Calculated properties

When oxygen interstitial close to the amorphous HfO₂/amorphous Al₂O₃ interface (d = 5.8 Å from interface 1 into a-HfO₂, first shell: 3 Hf / 1 O (charge +2), 4 Hf (charge -2)) is calculated with HSE (remark: one site in one model; a metastable level; the glass itself may hold the carrier; includes a wider rearrangement of the stack; the defect moves or rebonds away from this site; not converged with the cell's size; its depth differs with its charge; this method missed its lab check), the thermodynamic charge-state transition energy (-1/-2) measured from the valence band top of amorphous HfO₂ is 0.94 eV, the depth of the (-1/-2) defect level below the conduction band edge of amorphous HfO₂ is 4.61 eV, the thermodynamic charge-state transition energy (-1/-2) measured from the valence band top of amorphous Al₂O₃ is 1.12 eV and the depth of the (-1/-2) defect level below the conduction band edge of amorphous Al₂O₃ is 4.32 eV. We ran HISS on a silicon dangling bond with C_2O back-bonds near the interface of a SiO₂ layer on 3C-SiC(001) (0.8 Å into the 3C-SiC from interface 2, total charge 0, reaction: Si• + H2 → Si-H + H) (remark: one path at one site in one model; the same calculation in HSE06 missed its lab check) and found that its forward reaction barrier is 1.22 eV, its reverse activation energy is 0.18 eV and its reaction energy (negative = exothermic) is 1.04 eV. We ran PBE0-D3(BJ)//ωB97X-D3(BJ) on the gas-phase protolysis Hf(N(CH3)2)3Cp + HI → Hf(N(CH3)2)3I + CpH (remark: the same calculation in ωB97M-V missed its lab check on transition metals' reaction enthalpies) and found that its molar reaction enthalpy ΔrH at T = 298 K is -36.0 kJ/mol. When the surface step H₂* → 2 H* over mixed Al/Rh-terminated RhAl(110) carrying 13.8 H per nm² (cell cross-section 1.01 nm^2) is calculated with RPBE//rev-vdW-DF2 (remark: getting through the layer probably has a higher barrier; it binds differently on the clean surface), the ΔETS relative to the clean surface (gas-phase reference for both) is 0.59 eV.